a-SiO2 with OH coverage of 4.1 nm⁻², I atom (in a molecule with no bond to the surface; bonded to Si; one of 4 alike) of intact adsorbed SiI4, surface concentration Γ = 0.69 nm⁻²
functional: PBEsol ΔSCF on r2SCAN+rVV10 geometries
remark: not checked against measurements; one small patch, and a learned potential made the glass; the surface is metastable, as it has a lower form
core-level I 3d5/2 binding-energy shift (relative to I bonded to Si in gaseous SiI4): -0.70 eV